Calculated properties

With PBE0-D3(BJ)//ωB97X-D3(BJ), we obtain for the gas-phase electron-impact dissociative ionization e + CH2Br → CH2⁺ + Br + 2e (remark: not checked against measurements) a minimum energy thermochemically required for the reaction at 0 K of 13.94 eV.